[harmonic transition-state theory on r2SCAN+rVV10//rev-vdW-DF2] reaction Ru(C2H5)Cp(CO)2* + O* → Ru(cyclo[CCHCHCHCH])(C2H5)(CO)2* + OH* on Ru(10-15) precovered with 5.9 O per nm², periodic surface cell of 1.69 square nanometres (remark: the same calculation in rev-vdW-DF2 missed its lab check on clean surfaces' barriers; the layer rearranges into a higher form than its reference, and a lower one may exist; the barrier may be far too high, as the path may not begin at the reactant's lowest pose; the search may have missed a lower arrangement of the layer; may be too fast, as any rise to the separated fragments isn't counted): log10 of the forward rate constant in s⁻¹ at 200 °C, per site at unit coverages = -5.8, log10 of the forward rate constant in s⁻¹ at 300 °C, per site at unit coverages = -2.3, log10 of the forward rate constant in s⁻¹ at 400 °C, per site at unit coverages = 0.2
[rev-vdW-DF2] bare θ-TaN(0001), ending in Ta, ordered monolayer of the thiol C10H5F17S (R-SH → RS* + ½ H2, R = 1H,1H,2H,2H-perfluorodecyl) (remark: not checked against measurements; the uncoated surface has a lower, rebuilt form; a small difference, which magnifies errors): incremental reaction energy per added molecule (2.69 → 3.36 nm⁻², negative if exothermic) = -3.5 eV, incremental reaction energy per added molecule (3.36 → 3.84 nm⁻², negative if exothermic) = -3.8 eV
[RPBE//r2SCAN+rVV10] otherwise clean GaN(10-10), reaction GaCl3(g) + NH2* → NH(GaCl2)* + HCl(g) (exchange with a surface group; the two bonds swap partners) at a surface Ga atom, a neighbouring N bears H, 1.32 nm² cell (remark: not checked against measurements): adsorption energy before reaction (negative if bound) = -1.63 eV
[HISS] V_O defect in the interface region of a-La2O3 on a-HfO2, at a depth of 1.2 Å in amorphous HfO2 from interface 2, with 3 Hf and 1 La nearest neighbors (remark: one site in one model; a metastable level in HSE06; the glass itself may hold the carrier; a lower structure may be missing; the same calculation in HSE06 missed its lab check): (+2/+1) charge transition level above the VBM of amorphous La2O3 = 4.66 eV
[r2SCAN ΔSCF on r2SCAN+rVV10 geometries] bare C54-TiSi2(001), C atom (in C6H18HfN3; bonded to 3 H and N; C-N 1.47 Å; one of 5 alike) of reacted HfCp(NMe2)3 (split into C6H18HfN3 (on Si and Ti) and C5H5 (on Ti)), coverage 0.64 per nm² (remark: its lab check passed, but had no case like this; the thin slab distorts; the surface is metastable, as it has a lower form; other products may be lower): C 1s core-level binding energy relative to E_F (calibrated against one experimental peak) = 285.57 eV
[r²SCAN] amorphous In-Ga-Zn oxide (In:Ga:Zn = 2:1:2), O atom (bonded to 3 In and 1 Ga; 3.12 Å from the defect) at an O vacancy holding one H (charge -1; as H on metal; the missing O was bonded to 3 In and 1 Ga; nearest metals Ga at 1.8 Å, In at 2.2 Å, In at 2.4 Å, In at 2.5 Å and Ga at 3.4 Å) (remark: such values missed their lab check; a learned potential made the glass; it may ionize in a larger cell; metals trap two of the electrons, and in HSE06 such forms are almost never as stable as charge +1): nuclear quadrupole coupling constant C_Q of ¹⁷O = -2.11 MHz, quadrupolar asymmetry parameter η_Q = 0.71
[RPBE//rev-vdW-DF2] step in which adsorbed HfNF3 and adsorbed H react to give adsorbed HfNF2 and adsorbed HF on Hf/N-terminated HfN(100) (remark: a much lower path may exist; the saddle is mainly another motion than the bond's breaking; a reactant or product has no intact minimum): E_a relative to separately adsorbed reactants = 3.08 eV
[RPBE//rev-vdW-DF2] ZnCl2* → ZnCl* + Cl* on W(110) (remark: no saddle was found on the path): proposed-path barrier height above the adsorbed initial state = 0.00 eV
[r²SCAN] platinum in place of an tantalum atom in amorphous Ru37Ta37N26, averaged over sites (remark: not checked against measurements; a learned potential made the glass; only 2 sites gave a value; sites were chosen for an easy hop of the host's atom): energy gained on bringing a Ta vacancy from far away to a neighbouring site = -0.27 eV, migration energy for exchange with a neighbouring Ta vacancy = 0.78 eV, vacancy-hop activation energy relative to Ta self-diffusion (migration barrier difference minus binding energy) = -0.46 eV
[DD-r2SCAN] ferroelectric orthorhombic HfO2, Sc_Hf-C_O associate, global-minimum configuration found for each charge state (remark: the supercell may bias an open shell's anisotropy; not checked against measurements): lowest principal value of the force dipole tensor at defect charge q = +2, Fermi level at the top of the valence band (positive when it dilates the crystal) = -1.7 eV, intermediate principal component of the defect elastic dipole in charge state +2, Fermi energy at the valence-band maximum, positive for a defect that expands the host = 9.3 eV, largest principal value of the elastic dipole tensor in charge state +2 with the Fermi level at the VBM (positive for lattice expansion) = 12.1 eV
[ωB97M-V//r2SCAN+rVV10] SiH2Cl2 adsorbed on fluorinated wurtzite ZnO(0001), with 5.6 bridging F per nm², coverage 0.92 per nm², reacted: split into SiH2FCl (with F from the surface, unbound) and Cl (on Zn), 1 Si-Cl bond opened (remark: not checked against measurements; the slab has an unscreened polarization field; other products may be lower): reactive adsorption energy E_ads vs. gas-phase adsorbate (more negative = stronger binding) = -1.93 eV
[ωB97X-D3(BJ)] encounter complex in the gas-phase protolytic reaction of Mo(NH2)3Cl2 with NH3 yielding Mo(NH2)4Cl and HCl, 2S+1 = 2: Mo–Cl distance (bond broken in the reaction) = 2.36 Å, Mayer bond order (MBO) of the Mo–Cl bond cleaved during the reaction = 0.96, H–N distance (bond broken in the reaction) = 1.01 Å, Mayer bond order (MBO) of the H–N bond cleaved during the reaction = 0.96, distance between the Mo and N atoms that become bonded in the reaction = 2.36 Å, MBO(Mo–N) for the bond formed during the reaction = 0.38
[r2SCAN+rVV10//rev-vdW-DF2] SiI adsorbed on the Si-terminated Mo3Si(110) surface precovered with 17.7 Si atoms/nm², periodic surface cell of 1.35 square nanometres (remark: the same calculation in rev-vdW-DF2 missed its lab check on clean surfaces; the surface itself rearranges; the search may have missed a lower arrangement of the layer): E_f [SiH4(g)/HI(g)/H2(g) reference] = -1.68 eV, adsorption energy penalty vs. the clean surface (positive = weaker binding) = -0.06 eV
[r2SCAN+rVV10] t-phase ZrO2 (space group P42/nmc) with 6.25 cation% Al and 6.25 cation% Ta, lattice-matched to the polar phase's (001) plane under +2% biaxial strain, own minimum-energy orientation, cation disorder from a single Zr28Al2Ta2O64 SQS (remark: this method missed its lab check; the tetragonal cell is distorted, and is tetragonal only on average): relative energy ΔE (vs. monoclinic film) = 54.7 meV per formula unit
[r2SCAN on HSE06 geometries] zinc blende SiGe, Mn_i, an ordered alloy, charge +1, spin 2, about C3v symmetry, nucleus: Mn with 4 Si at 2.40 to 2.52 Å and 6 Ge at 2.81 to 2.83 Å, part of the defect and with the most spin: net spin within the atom's Voronoi cell = 3.619 electrons
[GGA-PBEsol] amorphous InGaZnO4 with 6.9 OH/nm², band of the O-C stretch of CH bonded to two C and O (mixed with the C-C stretch of CH3 bonded to C; one mode per cell) at the reacting site before the step O-AlMe(OiPr)* + H2O → O-Al(OH)(OiPr)* + CH4 (earlier: AlMe2(OiPr) monomer binds at O-H and loses Me as CH4), slab model with a cell area of 1.2 nm² (remark: not checked against measurements; one small patch, and a learned potential made the glass; rough, from few k-points): IR intensity per cell summed over both in-plane directions = 83 km/mol
[binary-encounter-Bethe (BEB) theory on G0W0 levels//ωB97X-D3(BJ)] gaseous Ta(NtBu)(OH)3, name: (tert-butylimido)trihydroxotantalum (remark: not checked against measurements): electron-impact ionization rate constant (Maxwellian EEDF, T_e = 2 eV) = 5.6e-16 m³/s, electron-impact ionization rate constant (Maxwellian EEDF, T_e = 3 eV) = 4.6e-15 m³/s, electron-impact ionization rate constant (Maxwellian EEDF, T_e = 5 eV) = 3.1e-14 m³/s, electron-impact ionization rate constant (Maxwellian EEDF, T_e = 10 eV) = 1.7e-13 m³/s
[LAK on r2SCAN geometries] Ga2O3 (amorphous), O atom (bonded to 3 Ga; 3.06 Å from the defect) (the lower in coupling of 2 such) at an O vacancy with one H 3.0 Å away (charge -1; as H on metal; the missing O was bonded to 3 Ga; the metals nearest to the vacant site are Ga at 1.5 Å, Ga at 1.8 Å, Ga at 2.3 Å, Ga at 3.2 Å and Ga at 3.5 Å) (remark: such values missed their lab check; a learned potential made the glass; metals trap two of the electrons): nuclear quadrupole coupling constant C_Q of ¹⁷O = -4.64 MHz
[harmonic transition-state theory on RPBE//rev-vdW-DF2] CH3CH2OH* dissociation to CH2CH2OH* + H* on CO/Mo(110) with 10.7 CO species/nm², periodic surface cell of 1.12 square nanometres (remark: the barrier may be too high, as the path starts above the reactants' lowest state; the reactant is unbound in this method, so this means little): base-10 logarithm of the forward reaction rate constant in s⁻¹ at 200 °C = -5.9, base-10 logarithm of the forward reaction rate constant in s⁻¹ at 300 °C = -2.7, base-10 logarithm of the forward reaction rate constant in s⁻¹ at 400 °C = -0.5
[LAK on r2SCAN+rVV10 geometries] 2H-MoS2 (space group P63/mmc) with N replacing 2.08% of the S atoms (7.7×10²⁰ cm⁻³), neutral dopants periodically arranged in the layered bulk, cell fixed to the undoped r2SCAN+rVV10 one, spin-orbit interaction omitted (remark: not checked against measurements; one dopant per cell can't show mixed charge states): p/N_A = 1
[GGA-PBEsol] PtAl2 (No. 225), cubic fluorite phase, [211] tensile loading, zero lateral and shear stresses (remark: not checked against measurements; in r2SCAN an instability sets in before the peak): critical engineering strain ε_c at peak tensile stress = 7.5 %
[PBEsol ΔSCF on r2SCAN+rVV10 geometries] H-terminated Ge(100)-(2×1) (one H per dimer atom), surface Ge atom (bonded to 3 Ge, and to Cl of the adsorbate; 0.1 Å below the adsorbate-free surface's top heavy atom) beside the adsorbed product of the step Ge-H* + BCl3 → Ge-Cl* + BHCl2, at a coverage of 0.78/nm² (remark: a 3p hole stands in for the 3d one; the product may have lower forms): BE(Ge 3d5/2) relative to E_vac of the surface prior to adsorption (single-line experimental calibration) = 34.24 eV, Ge 3d5/2 binding energy shift relative to the substrate peak = 0.53 eV
[r²SCAN] diffusion of the interstitial C along the coincidence interface of Al3Sc(111) with N-terminated TiN(111), matched at 1:4 surface cells, rotated by 0°, TiN strained by -3.4% and -3.4% (remark: this method missed its lab check; an idealized interface): defect segregation energy with respect to bulk Al3Sc (negative = bound) = -0.12 eV
[ωB97X-D3(BJ)] transition state of the gas-phase protolysis Pt(CH3)2Cp(OH) + H2O → Pt(CH3)Cp(OH)2 + CH4, on the singlet surface: interatomic distance R(H-C) of the incipient bond = 1.31 Å, Mayer bond order of the forming H-C bond = 0.50
[ωB97M-V//r2SCAN+rVV10] hydroxylated (0001) surface of hexagonal La2O3 with 10.0 OH groups per nm², reaction O-H* + O-La(C5H5)2* → (O)2La(C5H5)* + CpH (later ligand exchange; following O-H* + LaCp3 → O-La(C5H5)2* + CpH; the grafted La is bonded to one O and two OH of the surface), 1.20 nm² simulation cell (remark: r2SCAN+rVV10 missed its lab check on barriers): energy barrier = 1.36 eV, reverse barrier from the adsorbed products = 0.14 eV, maximum uphill energy along the full pathway through desorption, from any state to any later one = 2.00 eV
[r2SCAN+rVV10//rev-vdW-DF2] reaction Co(tmeda)Cl2(g) + 3 Al(C2H5)3(g) → CoAl(s) + 2 AlCl(g) + 11 C2H4(g) + 2 HCN(g) + 15/2 H2(g), tmeda: tetramethylethylenediamine (remark: this method missed its lab check, putting depositions too far uphill): reaction energy (electronic) = 16.76 eV, ΔG_rxn (200 °C, each gas at 1 bar) = 2.30 eV, ΔG_rxn (300 °C, each gas at 1 bar) = -0.22 eV, ΔG_rxn (400 °C, each gas at 1 bar) = -2.73 eV
[r2SCAN with semicore states] amorphous multicomponent oxide with In, Ga and Zn cations in a mole ratio of 2:1:1, O atom (bonded to 2 In and 2 Zn at 1.89 to 2.33 Å), non-defective cell, melt-quench realization 8 (remark: such values missed their lab check; a learned potential made the glass): nuclear quadrupole coupling constant C_Q of ¹⁷O = 3.54 MHz
[RPBE] Ar diffusion along the Σ5 (310)[001] symmetric tilt grain boundary in fcc Rh (remark: the same calculation in r2SCAN missed its lab check; may depend on the cell's width): barrier to argon migration by an interstitial or interstitialcy mechanism along [001] = 1.45 eV
[RPBE at r2SCAN's lattice] 4H-SiC (No. 186), F_i-Mg_Si associate, 4H polytype, charge +1, C1 but nearly Cs symmetry, local vibrational mode: the 2nd highest of 5, mostly of atoms other than the defect's F and Mg, in a phonon gap (remark: its lab check passed, but had no case like this; the ground state's spin is unsure): harmonic frequency = 682 cm⁻¹
[TASK] vacant Ge site near the boundary between Al2O3 and a Ge(001) substrate, 0.6 Å into the Ge from interface 1, the upper (001) face of Ge against Al2O3, at a site bonded to 2 Ge + 2 O (remark: one site in one model; the defect moves or rebonds away from this site; includes a wider rearrangement of the stack; its rebonding leaves an atom further out short of a bond; not converged with the cell's size; the same calculation in HSE06 missed its lab check): energy of the -2/-4 charge transition level above the valence-band maximum of germanium = 0.53 eV
[DD-r2SCAN] tetragonal GeO2, As_Ge, total magnetic moment 1 μB for q = 0 and 0 μB for q = -1 (remark: one charge is never the lowest (negative U); such barriers missed their lab check, and real ones can be far lower): classical thermal barrier for electron capture from the 1D configuration-coordinate model, starting charge state 0 = 0.01 eV, Marcus-theory energy barrier to electron capture, initial charge 0 = 0.01 eV, classical hole-capture energy barrier from the crossing of the configuration-coordinate curves, initial charge -1 = 2.02 eV, non-radiative hole-capture barrier by Marcus theory, starting from charge state -1 = 1.75 eV
[ωB97M-V/SMD//B3LYP-D4 with 12 explicit outer waters] reaction [Ru(NO3)2(H2O)4]⁺(aq) ⇌ [Ru(NO3)2(OH)(H2O)3](aq) + H⁺(aq), ligand, in any protonation state: nitrate (remark: this method missed its lab check; the method's mean absolute error on like measurements is 1.6 log units): acid ionization constant (pK_a) at 25 °C = 1.7, ΔG°_rxn(25 °C) = 9.7 kJ/mol